Compound  Symmetry  Case  Method  Remark  Lowest resonance frequency of phonon scattering from scattering phase shifts, sharp and broad resonances alike [THz]
3C-SiC  F-43m  interstitial As, charge +1, 2 unpaired electrons  HSE06 (partly with r²SCAN force constants) + T-matrix  not checked against measurements; the defect's scattering is probably a little low; a charged defect's resonance can depend on the cell's size; leaves out scattering by the defect's spin or reorientation; rough, as a distortion around the defect is nearly unstable  4.0
rutile SnO2  P42/mnm  Mg on Sn's site, charge -1, 1 unpaired electron  PBEsol (partly with r²SCAN force constants) + T-matrix  not checked against measurements; the defect's scattering is probably a little low; a charged defect's resonance can depend on the cell's size; leaves out scattering by the defect's spin or reorientation; the change in the bonds probably reaches beyond the atoms calculated; sensitive to a small gap between the defect's levels  2.7
beta-Si3N4  P63/m  interstitial Al, charge +3  PBEsol (partly with r²SCAN force constants) + T-matrix  not checked against measurements; the defect's scattering is probably a little low; a charged defect's resonance can depend on the cell's size; this method makes the pure crystal's conductivity far too high  4.0
monoclinic ZrO2  P21/c  Fe on Zr's site, charge -1, 5 unpaired electrons  PBEsol (partly with r²SCAN force constants) + T-matrix  not checked against measurements; the defect's scattering is probably a little low; a charged defect's resonance can depend on the cell's size; leaves out scattering by the defect's spin or reorientation; the host's anharmonic force constants fit less well than usual  6.6
zinc-blende AlAs  F-43m  interstitial B, charge +1  HSE06 (partly with r²SCAN force constants) + T-matrix  not checked against measurements; the defect's scattering is probably a little low; a charged defect's resonance can depend on the cell's size; from a small supercell, whose images affect the defect strongly  2.0
AlN  -  H atom occupying a N lattice site, spin-1/2 defect with net charge -1, off-site H in a vacancy-interstitial-type geometry  HSE06 (partly with r²SCAN force constants) + T-matrix  not checked against measurements; the defect's scattering is probably a little low; a charged defect's resonance can depend on the cell's size; leaves out scattering by the defect's spin or reorientation; the change in the bonds probably reaches beyond the atoms calculated; from a small supercell, whose images affect the defect strongly; rough, as a distortion around the defect is nearly unstable  3.2
zinc-blende AlP  F-43m  Zr on Al's site, charge +1  HSE06 (partly with r²SCAN force constants) + T-matrix  not checked against measurements; the defect's scattering is probably a little low; a charged defect's resonance can depend on the cell's size; from a small supercell, whose images affect the defect strongly  2.5
corundum-type Ga2O3  -  Mo atom occupying a Ga lattice site, charge state +3  r²SCAN + T-matrix  not checked against measurements; the defect's scattering is probably a little low; a charged defect's resonance can depend on the cell's size; the change in the bonds probably reaches beyond the atoms calculated  3.1
MgO  -  Bi atom occupying a Mg lattice site, charge state +1  PBEsol (partly with r²SCAN force constants) + T-matrix  not checked against measurements; the defect's scattering is probably a little low; a charged defect's resonance can depend on the cell's size  3.2
zinc-blende InP  F-43m  interstitial Si, charge +2  r²SCAN + T-matrix  not checked against measurements; the defect's scattering is probably a little low; a charged defect's resonance can depend on the cell's size  2.4
wurtzite BeO  P63mc  interstitial N, charge -1  HSE06 (partly with r²SCAN force constants) + T-matrix  not checked against measurements; the defect's scattering is probably a little low; a charged defect's resonance can depend on the cell's size  6.1
Ge  -  Se substitutional, charge state q = 0  HSE06 (partly with r²SCAN force constants) + T-matrix  not checked against measurements; rough, as its electronic state depends on the k-points; the force constants are rough  4.8